{"compound": "O at a regular As–As bond near the interface of Al2O3 on In0.5Ga0.5As(001) with an As-terminated surface", "system": "1.2 Å inside the In0.5Ga0.5As from interface 1, where its top As-terminated (001) surface meets Al2O3", "method": "DFT-r2SCAN", "remark": "one site in one model; one charge is only metastable; the same calculation in HSE06 missed its lab check", "transition level above valence band of In0.5Ga0.5As (+2/+1) [eV]": -0.48}